DFT results

With revTPSS, we obtain for Cs2LiSb (Cmcm) a mean electron mass of 0.20 electron masses.
Calculations on ScCuSSe (C2/m) with HISS yield a mean electron mass of 0.94 electron masses.
With SG4, we obtain for ZrHgS2 (R-3m) (remark: doubtful: the gap is so narrow that the bands may be inverted) a mean electron mass of 0.44 electron masses.
Calculations on GeGaSbSe (P3m1) with LDA (remark: doubtful: the result may owe much to the strain of another method's geometry) yield a mean electron mass of 0.24 electron masses.
With rVV10, we obtain for ordered MoS0.5Te0.75Se0.75 (Pm) a mean electron mass of 0.65 electron masses.
Calculations on Pb3S2Te (C2/c) with r2SCAN-L (remark: doubtful) yield a mean electron mass of 0.17 electron masses.
With PBEsol+D3(BJ), we obtain for MgB2S4 (I4/m) a mean electron mass of 0.68 electron masses.
Calculations on LiFeTi2O6 (R3) with PBEsol (remark: not the ground state) yield a mean electron mass of 3.21 electron masses.
With PBEsol, we obtain for ZrGe5N8 (I-4) a mean electron mass of 0.22 electron masses.
With LDA, we obtain for ordered CsMgZn3As1.5P1.5 (C2) a mean electron mass of 0.21 electron masses.
Calculations on NiO2 (P6_3mc) with r2SCAN+D3(BJ) yield a mean electron mass of 0.85 electron masses.
With LDA, we obtain for ordered CdS0.4Se0.2Te0.4 (Cm) (remark: doubtful: the gap is so narrow that the bands may be inverted) a mean electron mass of 0.04 electron masses.